* Na3Ag3CdBr8 in R-3m: r2SCAN+rVV10 shifted to the HSE06 gap static index of refraction (electronic only) 1.91, electronic part of the relative permittivity (εel) 3.65, refractive index at a wavelength of 589 nm 1.96, long-wavelength Δn 0.019, birefringence at 589 nm 0.022, constringence 29